First-principles data

an O vacancy with added N near the interface of amorphous HfO2 on amorphous In3GaZn2O8 (2.9 Å into the amorphous In3GaZn2O8 from interface 1) was studied in HSE (remark: one site in one model), where its net spin moment (charge state +2) equals 1 μB, its length of the N atom's shortest bond, to O (charge state +2) equals 1.356 Å, its intrinsic atomic orbital (IAO) charge of the N atom (charge state +2) equals -0.28 e and its largest Hirshfeld spin of one atom, on N (charge state +2) equals 0.68 μB.